Computed values

Task: estimate the MS-PBEl result for In4AlPN4 [Imm2, no. 44].
Answer: E_mix (ref. In4AlP5 and In4AlN5, both Imm2) 91.22 meV atom⁻¹

Q: What does rev-vdW-DF2 give for In4AlP2N3 [Imm2, no. 44] (remark: doubtful: it includes the strain energy of another functional's geometry)?
A: The E_mix (ref. In4AlP5 and In4AlN5, both Imm2) is 144.1 meV atom⁻¹.